First-principles data

reduced-density amorphous InGaZnO₄ (ρ = 5.24 g cm⁻³), Ga atom (bonded to 4 O; 3.40 Å from the defect) at interstitial H (charge +1; as a hydroxyl; nearest metals In at 2.4 Å, In at 2.6 Å, Ga at 2.9 Å, Ga at 3.0 Å and Zn at 3.2 Å); r2SCAN meta-GGA (remark: not checked against measurements; a learned potential made the glass; without the cell's charged background, about 0.2 eV higher per unit of positive charge; with the core hole its sign may differ); initial-state gallium 1s core-electron binding energy minus its mean value in the film without defects: 0.41 eV; initial-state ΔBE(Ga 1s) vs. the same atom without the defect: -0.03 eV
hydroxylated monoclinic HfO₂(1̄11) surface (2.3 terminal OH/nm², 2.3 bridging OH/nm²), C atom (bonded to 3 H and Si; one of 3 alike) of intact adsorbed SiMe3(NMe2), surface concentration Γ = 0.76 nm⁻²; PBEsol ΔSCF on r2SCAN+rVV10 geometries (remark: its lab check passed, but had no case like this); C 1s binding energy (referenced to the vacuum level of the adsorbate-free surface, calibrated to one measured line): 289.56 eV
α-Al₂O₃(0001) (hydroxylated, 15.3 μ-OH/nm²), ordered monolayer of the silanetriol C2H8O3Si (O-H* + R-Si(OH)3 → O-Si(OH)2R* + H2O, R = ethyl), 3.41 molecules/nm², 2 per cell; optB88-vdW on rev-vdW-DF2 geometries (remark: not checked against measurements; the silanes aren't cross-linked); per-molecule reaction energy ΔE_r (from the uncoated surface and gaseous reactant, ΔE_r < 0 favorable): -0.82 eV
4H-SiC in P63mc, B on C's site next to N on C's site, 4H polytype, charge +1, spin 1/2, on the hexagonal site of C and the quasi-cubic site of C, about C1 symmetry, nucleus: C with 4 Si at 1.88 to 1.93 Å, 3.06 Å from the atom with the most spin; PBEsol on HSE06 geometries; isotropic ¹³C hyperfine coupling constant: 9.56 MHz; axial component b of the carbon-13 hyperfine tensor (A∥ = a + 2b): 8.65 MHz; site spin magnetisation (Voronoi-cell integration): 0.081 electrons
thermal ALD of Ru on Ru(0001) from Ru(chd)(CO)3, then O2, then NH3, doses: 10 Pa for 2 s then 100 Pa for 10 s then 100 Pa for 10 s, with 5 s purges, chd: 1,3-cyclohexadiene; a mean-field microkinetic model on rev-vdW-DF2 (worse than guessing on published processes) (remark: this model missed its lab check; the model has no sink for the precursor's carbon, so any that stays limits growth; by-products leave only because the model's crowding weakens their binding; unlimited, CVD-like growth from an endless supply of gas, with solid C favoured); net number of Ru atoms deposited per unit area per cycle at 200 °C: 960 atoms/nm²; net number of Ru atoms deposited per unit area per cycle at 300 °C: 75000 atoms/nm²; net number of Ru atoms deposited per unit area per cycle at 400 °C: 120000 atoms/nm²
Ta₂C in P3̄m1, tungsten impurity atoms dissolved, element-rich limits at μ_i = μ_i(pure element) or where a vacancy formation energy reaches zero, other compounds neglected; optB86b-vdW on r2SCAN geometries (remark: not checked against measurements); Q_int (equilibrium, Ta-rich, from the most stable site): 9.77 eV; Q_int (equilibrium, C-rich, from the most stable site): 10.76 eV
*SiHF₂ → *SiHF + *F over Mo(111); r2SCAN+rVV10//rev-vdW-DF2 (remark: not checked against measurements); reaction energy for separately adsorbed reactants and products: 0.02 eV
Si(100)-(2×1) with two Cl per dimer, one on each dimer atom, reaction GeH4 → GeH3* + H* (opening one of the surface's Si-Si bonds), in-plane cell area 1.18 nm²; rev-vdW-DF2//r2SCAN+rVV10 (remark: r2SCAN+rVV10 missed its lab check on barriers; an approximate top, which may be no true saddle); E_a from the adsorbed state: 1.99 eV; apparent barrier (transition state vs. separated reactants): 1.86 eV
substitutional nitrogen impurity (N_O) in amorphous In-Ga-Zn-O of composition In:Ga:Zn = 3:1:1, former O site (4 × In, originally 2.10, 2.18, 2.23, 2.40 Å), E_F at CB edge, vs. 1/2 N₂ and 1/2 O₂; HISS (remark: a learned potential made the glass; not checked against measurements, and a related check on crystals missed; a single hole may be bound too weakly; one site in one model); E_form, charge state 0: 4.99 eV
gas-phase reaction InBr3 + NH3 → InBr2(NH2) + HBr; ωB97M(2)//PBE0-D3(BJ) (remark: not checked against measurements); ΔH(298 K) of reaction: 109.0 kJ/mol
low-cristobalite SiO₂(101) with 4.9 single silanol groups per square nanometre, reaction O-Sn(NMe2)3* + H → O-Sn(NMe2)2* + HNMe2 (ligand's removal by a hydrogen atom; following O-H* + Sn(NMe2)4 → O-Sn(NMe2)3* + HNMe2; the grafted Sn is bonded to one O of the surface), in-plane supercell area 1.63 nm²; r2SCAN+rVV10 (remark: not checked against measurements; the surface has already gained unpaired spins); binding energy before reaction (negative if bound): -1.09 eV
initially bare Si0.5Ge0.5(100), with buckled dimers (p(2×2)), after adsorbing 4.9 F per nm², 1.23 nm² slab cell; HSE06//r2SCAN+rVV10 (remark: a rebuilt layer, which a real surface needn't reach; one random arrangement of the alloy; r2SCAN+rVV10 missed its lab check on level shifts); E_vac(modified) − E_vac(unmodified), each relative to the potential deep in the slab: 0.80 eV
clean TiN (100) facet, reaction H2 → H* + H* (with one H going to the surface's N), in-plane cell area 1.16 nm²; optB88-vdW//r2SCAN+rVV10 (remark: not checked against measurements); reaction energy before product desorption, relative to the separated reactants: 0.73 eV
amorphous Si3N4 with 4.3 NH2 and 4.3 NH per nm², carrying the product of Ru(tmm)(CO)3 → Ru(tmm)(CO)2* + CO, reaction Ru(tmm)(CO)2* + H2 → Ru(tmm)(CO)2(H2) (which leaves the surface), at a gas pressure of 10 Pa, in a 1.16 nm² simulation cell; transition-state theory on HSE06-D3(BJ)//r2SCAN+rVV10 (remark: not checked against measurements; a higher saddle may lie on the way; its edge-sharing tetrahedra may be unusually reactive; one patch of a glass that a learned potential made; the slab has a lower form); Arrhenius E_a of the reaction from the adsorbed state at 250 °C: 1.05 eV; log10(k/s⁻¹) from the adsorbed state at 250 °C: 2.7; log10 of the back-reaction rate constant in s⁻¹ at 250 °C: 5.8; lg of the reactive collision probability at the surface at 250 °C: -10.3
Ti₅Si₃ in P6₃/mcm, (0001) surface, outer planes as cut: Ti2/Ti3Si3/Ti2/Ti3Si3 at depths of 0.0/1.3/2.6/3.8 Å; optB88-vdW//rev-vdW-DF2 (remark: not checked against measurements); surface energy γ (at mid-range chemical potentials): 2.21 J/m^2
gas-phase reaction ZrCpCl3 → ZrCl3 + Cp; ωB97M(2)//PBE0-D3(BJ) (remark: not checked against measurements); DH_298 (bond dissociation enthalpy): 425.6 kJ/mol